| Formula | Case | Method | Remark | Result |
|---|---|---|---|---|
| SiH2(NMe2)2 adsorbed on hydroxylated α-Al2O3(0001), with 15.3 bridging OH per nm² | adsorbed without dissociation, 0.73/nm² | r²SCAN+rVV10 | - | deformation energy of the surface 0.05 eV; deformation energy of the adsorbate 0.29 eV; interaction energy of the deformed adsorbate and surface -1.02 eV; nonlocal dispersion term of the adsorption energy -0.48 eV |
| acetylacetone (enol) adsorbed on hydroxylated rutile SnO2(110), with 4.7 terminal OH and 4.7 bridging OH per nm² | coverage 0.78 per nm², intact | r²SCAN+rVV10 | - | deformation energy of the surface 0.09 eV; deformation energy of the adsorbate 0.02 eV; interaction energy of the deformed adsorbate and surface -0.89 eV; nonlocal dispersion term of the adsorption energy -0.42 eV |
| SiMe3(NHSiMe3) adsorbed on bare TiN(100) | adsorbed without dissociation, 0.86/nm² | r²SCAN+rVV10 | - | deformation energy of the surface 0.04 eV; deformation energy of the adsorbate 0.27 eV; interaction energy of the deformed adsorbate and surface -1.29 eV; nonlocal dispersion term of the adsorption energy -0.73 eV |
| pyrrole adsorbed on amorphous SiO2 with 4.1 F per nm² | coverage 0.69 per nm², intact | r²SCAN+rVV10 | one small patch, and a learned potential made the glass; the surface is metastable, as it has a lower form | deformation energy of the surface 0.04 eV; deformation energy of the adsorbate 0.01 eV; interaction energy of the deformed adsorbate and surface -0.55 eV; nonlocal dispersion term of the adsorption energy -0.29 eV |
| TaCl5 on 2×1-reconstructed Si0.5Ge0.5(100) with both atoms of each dimer capped by one Cl | adsorbed without dissociation, 0.82/nm² | r²SCAN+rVV10 | one random arrangement of the alloy | deformation energy of the surface 0.14 eV; deformation energy of the adsorbate 0.20 eV; interaction energy of the deformed adsorbate and surface -0.79 eV; nonlocal dispersion term of the adsorption energy -0.43 eV; zero-point energy change on adsorption 0.01 eV; highest harmonic wavenumber of the adsorbate 418 cm-1 |
| Zr(NMe2)4 adsorbed on amorphous Si3N4 with 4.3 NH2 and 4.3 NH per nm² | coverage 0.86 per nm², intact | r²SCAN+rVV10 | partly dissociated, with a bond stretched by over 18%; one small patch, and a learned potential made the glass; the surface is metastable, as it has a lower form; a bond of the surface opens | deformation energy of the surface 2.75 eV; deformation energy of the adsorbate 1.45 eV; interaction energy of the deformed adsorbate and surface -5.94 eV; nonlocal dispersion term of the adsorption energy -0.82 eV |
| pyridine adsorbed on Si(100)-(2×1), with one NH2 and one H on each dimer, and every NH2 on the same side of the row | adsorbed without dissociation, 0.85/nm² | r²SCAN+rVV10 | - | deformation energy of the surface 0.08 eV; deformation energy of the adsorbate 0.00 eV; interaction energy of the deformed adsorbate and surface -0.57 eV; nonlocal dispersion term of the adsorption energy -0.25 eV |
| SiH4 adsorbed on bare β-Mo2N(001) | coverage 0.69 per nm², intact | r²SCAN+rVV10 | the surface is metastable, as it has a lower form; at best metastable, as a reacted form is lower in r2SCAN+rVV10 | deformation energy of the surface 0.32 eV; deformation energy of the adsorbate 2.33 eV; interaction energy of the deformed adsorbate and surface -3.86 eV; nonlocal dispersion term of the adsorption energy -0.29 eV; zero-point energy change on adsorption 0.03 eV; highest harmonic wavenumber of the adsorbate 2195 cm-1 |